First-principles data

Calculations on Hf3PtS7Se (P3m1) with HSE06+D3(BJ) yield a formation energy of -1.5 eV/atom.
With DFT (r2SCAN), we obtain for Cd3STe2 (Imm2) a formation energy of -0.6 eV/atom.
With DFT (r2SCAN), we obtain for ordered In0.6Al0.4Sb (C2/m) a formation energy of 0.0 eV/atom.
With PET-OMat-S (machine-learned potential), we obtain for Pb3SnSeTe2S (C2) a formation energy of -0.4 eV/atom.
With DFT (PBEsol), we obtain for MnWSe4 (P2/c) a formation energy of -0.3 eV/atom.
With RPA@r²SCAN, we obtain for Sb2SSe2 (R3m) a formation energy of -0.2 eV/atom.
Calculations on ordered Mg0.25Hg0.75S0.25Te0.75 (R3m) with rVV10 (remark: doubtful: it includes the strain energy of another functional's geometry) yield a formation energy of -0.2 eV/atom.
Calculations on LaYBiO2 (P4/mmm) with MACE-MPA-0 (machine-learned potential) yield a formation energy of -2.8 eV/atom.
With rev-vdW-DF2, we obtain for PbBiTe3 (P21/m) a formation energy of -0.2 eV/atom.
Calculations on Ru3As (Pm-3n) with hybrid DFT (HSE06) (remark: doubtful: it includes the strain energy of another functional's geometry) yield a formation energy of 0.5 eV/atom.
With DFT (PBEsol), we obtain for CuSbTe2 (Amm2) a formation energy of 0.0 eV/atom.
With DFT (LDA), we obtain for CaMg5ZnCu (C2/m) (remark: doubtful: it includes the strain energy of another functional's geometry) a formation energy of -0.1 eV/atom.
Calculations on Mg2Zr2AgPdIn2 (P-4m2) with SevenNet-l3i5 (machine-learned potential) yield a formation energy of -0.3 eV/atom.
With DFT (r2SCAN), we obtain for CoPt4Zn (P4/mmm) a formation energy of -0.3 eV/atom.
Calculations on Ru3Si (Fm-3m) with RPA@PBEsol (remark: doubtful: it includes the strain energy of another functional's geometry) yield a formation energy of 0.0 eV/atom.
With MACE-MPA-0 (machine-learned potential), we obtain for WCr4Mo2 (R-3m) a formation energy of 0.1 eV/atom.
With DFT (r2SCAN), we obtain for Sc2IrCoGa4 (Amm2) a formation energy of -0.7 eV/atom.
With LAK, we obtain for AgIn3P2Se2 (P-4m2) (remark: doubtful: it includes the strain energy of another functional's geometry) a formation energy of -0.5 eV/atom.
With hybrid DFT (HSE06), we obtain for LaLu5Ru4Ni2 (I4/mmm) a formation energy of -0.5 eV/atom.
With MACE-MPA-0 (machine-learned potential), we obtain for Rh8FeCo (Cmmm) a formation energy of 0.0 eV/atom.
With r²SCAN-L, we obtain for Al3Y3AgCuZn (P-6) (remark: doubtful: it includes the strain energy of another functional's geometry) a formation energy of -0.5 eV/atom.
Calculations on Cs3Ag2Cl3IBr (I-4m2) with PET-MAD-S 1.6 (machine-learned potential) yield a formation energy of -1.5 eV/atom.
With DFT (PBEsol), we obtain for Ag2SiS2Se (Imm2) a formation energy of -0.3 eV/atom.
Calculations on MoCo2PtSi5 (Cm) with MACE-MPA-0 (machine-learned potential) yield a formation energy of -0.4 eV/atom.
With DFT (r2SCAN), we obtain for Ni8Mg (I4/mmm) a formation energy of 0.0 eV/atom.
With DFT (r2SCAN), we obtain for Sc6CSb (R-3) a formation energy of -0.5 eV/atom.
With MS-B86bl, we obtain for Sr2Co2CP2 (C2/m) (remark: doubtful: it includes the strain energy of another functional's geometry) a formation energy of -0.5 eV/atom.
Calculations on ordered ZnS0.5Se0.5 (I41/amd) with PET-OMat-S (machine-learned potential) yield a formation energy of -0.4 eV/atom.
With DFT (PBEsol), we obtain for Hf4FeCuP2 (Pm) a formation energy of -0.9 eV/atom.
With LAK, we obtain for La3LuSc2O9 (P3m1) (remark: doubtful: it includes the strain energy of another functional's geometry) a formation energy of -3.7 eV/atom.
With rMS-RPBEl, we obtain for SnGeTe3 (P-31m) (remark: doubtful: it includes the strain energy of another functional's geometry) a formation energy of -0.1 eV/atom.
Calculations on Ba3ScBi2O9 (P-3m1) with DFT (PBEsol) yield a formation energy of -2.3 eV/atom.